Simulation summary

CGe4Si3 (Cm, no. 8), -3.6% (001) biaxial strain by DFT (r2SCAN) => first-shell Si bond distance (max.) 2.387 angstrom, relative change in the (001) interplanar spacing 2.398 %
Sn2GeSi5 (Cm), +2% uniaxial strain along [100] by DFT (PBEsol) => first-shell Si bond distance (max.) 2.581 angstrom, mean transverse normal strain -0.520 %
RuCoNiSi6 (Imm2), +1% biaxial strain in the (001) plane by DFT (PBE) => first-shell Si bond distance (max.) 2.993 angstrom, relative change in the (001) interplanar spacing -1.084 %
CoNi3Si8 (Cmmm, no. 65), +1% strain applied along the [001] axis by DFT (PBE) => first-shell Si bond distance (max.) 2.715 angstrom, mean transverse normal strain -0.299 %